Calculations on C₁₇H₂₃NO₄ (P1, no. 1) with r2SCAN+rVV10 yield a hole mass (at 5° from [110]) of 14 m_e.
With r2SCAN+rVV10, we obtain for Cs1 La1 S4 Ti1 (P2₁/m, no. 11) a hole mass (along b) of 0.65 m_e, a hole mass (along a) of 2.8 m_e and a hole mass (normal to the ab plane) of 12 m_e.
With r²SCAN, we obtain for FrGaH4 (P42/nmc) a hole mass (in the ab plane) of 2.2 m_e and a hole mass (along c) of 6.8 m_e.
With r2SCAN+rVV10, we obtain for AlAsSe4 (C2/c) a hole mass (along b) of 2.2 m_e, a hole mass (at 18° from a) of 2.3 m_e and a hole mass (at 18° from the normal to the ab plane) of 3.4 m_e.
Calculations on Be1 Cl5 Cs3 (I4/mcm, no. 140) with r2SCAN+rVV10 yield a hole mass (in the ab plane) of 3.2 m_e and a hole mass (along c) of 3.6 m_e.
Calculations on DyErAg2O4 (P-3m1) with r²SCAN yield a hole mass (in the ab plane) of 1.9 m_e and a hole mass (along c) of 6.2 m_e.
Calculations on Ge2 K2 Na4 O7 (P2₁, no. 4) with r²SCAN yield a hole mass (at 3° from [101]) of 15 m_e.
Calculations on Ag1 Mg1 Rb1 Se2 (Cmme, no. 67) with r2SCAN+rVV10 yield a hole mass (along a) of 0.35 m_e, a hole mass (along c) of 1.2 m_e and a hole mass (along b) of 2.5 m_e.
Calculations on K4Na2BiSb (P-6m2) with r2SCAN+rVV10 yield a hole mass (in the ab plane) of 1.3 m_e and a hole mass (along c) of 26 m_e.
Calculations on C₁₁H₁₂F₂N₄O₃ (P2₁, no. 4) with r2SCAN+rVV10 yield a hole mass (along b) of 3.9 m_e and a hole mass (along a) of 7.6 m_e.
With r2SCAN+rVV10, we obtain for As1 H1 K1 Rb1 (Cm, no. 8) a hole mass (along b) of 1.8 m_e, a hole mass (at 4° from a) of 4.7 m_e and a hole mass (at 4° from the normal to the ab plane) of 9.1 m_e.
With r2SCAN+U, we obtain for Li4NiFeO6 (C2) a hole mass (along a) of 7.2 m_e and a hole mass (along b) of 16 m_e.
With r2SCAN+rVV10, we obtain for Ra(AsF6)2 (P1) a hole mass (at 6° from the normal to the ab plane) of 20 m_e.
With r2SCAN+U+rVV10, we obtain for O1-NiO2 (P-3m1) a hole mass (in the ab plane) of 2.7 m_e and a hole mass (along c) of 2.7 m_e.
With r2SCAN+U, we obtain for Ni5 O24 P6 Sb1 (R3, no. 146) a hole mass (in the ab plane) of 21 m_e.
With r2SCAN+U, we obtain for Hf1 Mo1 O6 Ta1 (P-31c, no. 163) a hole mass (in the ab plane) of 11 m_e and a hole mass (along c) of 16 m_e.
Calculations on K1 O6 U1 V1 (P2₁/c, no. 14) with r²SCAN yield a hole mass (at 2° from a) of 3.6 m_e, a hole mass (along b) of 4.7 m_e and a hole mass (at 2° from the normal to the ab plane) of 15 m_e.
With r2SCAN+U, we obtain for Ca4 Mn7 O24 Sr4 Ti1 (Cm, no. 8) a hole mass (along b) of 1.1 m_e and a hole mass (along a) of 1.2 m_e.
Calculations on NiV3O8 (C2) with r2SCAN+U yield a hole mass (at 9° from a) of 6.6 m_e, a hole mass (along b) of 8.1 m_e and a hole mass (at 9° from the normal to the ab plane) of 39 m_e.
Calculations on brannerite-type MgV2O6 (C2/m) with r2SCAN+rVV10 yield a hole mass (at 6° from a) of 2.8 m_e, a hole mass (along b) of 6.5 m_e and a hole mass (at 6° from the normal to the ab plane) of 30 m_e.
With r2SCAN+U, we obtain for Fe2 Li3 O6 Rh1 (C2/m, no. 12) a hole mass (along a) of 3.6 m_e, a hole mass (along b) of 3.6 m_e and a hole mass (normal to the ab plane) of 8.1 m_e.
Calculations on M-niobium(V) oxide with r²SCAN yield a hole mass (along c) of 4.4 m_e.
With r2SCAN+U, we obtain for Al1 Cr1 O6 Ta1 (P4₂nm, no. 102) a hole mass (in the ab plane) of 1.9 m_e and a hole mass (along c) of 2.7 m_e.
With r2SCAN+rVV10, we obtain for Br6 Ge1 Na2 Pb1 (R3, no. 146) a hole mass (in the ab plane) of 0.50 m_e and a hole mass (along c) of 0.52 m_e.